* perovskite potassium magnesium trifluoride, external pressure of 6 GPa: DFT-r2SCAN (remark: doubtful) direction-averaged hole mass m_h (harmonic mean) 2.387 m₀
* PdHf2 [I4/mmm, tetragonal], -0.5% (001) biaxial strain: DFT-PBEsol bulk resistivity at room temperature 15.9 μΩ-cm
* Nb2WHfN4 [P-6m2, hexagonal]: DFT-r2SCAN formation energy from the elements -1.09 eV atom⁻¹
* LiAgCl2 [P4/mmm]: DFT-PBE electron band mass 0.31 m₀
* NbRe2 [I4/mmm]: DFT-PBEsol cell volume per atom 15.5 Å^3/atom
* c-boron nitride, +0.5% (111) biaxial strain: DFT-PBE direction-averaged hole mass m_h (harmonic mean) 0.522 m₀, ΔE vs. the undeformed cell 0.938 meV/atom, average in-plane stress (tensile positive) 4.987 GPa
* ReFe3Ti4 [Im-3m, cubic]: DFT-PBEsol D_calc 8.670 g/cc, mean nearest-neighbor separation 2.569 Å, unit-cell edge length a 5.933 Å, average distance d_avg from Re to the 8 nearest atoms 2.569 Å, average distance d_avg from Fe to the 8 nearest atoms 2.569 Å
* B2 AlIr: BLYP (remark: doubtful) DOS within ~0.2 eV of E_F 0.342 states/eV per atom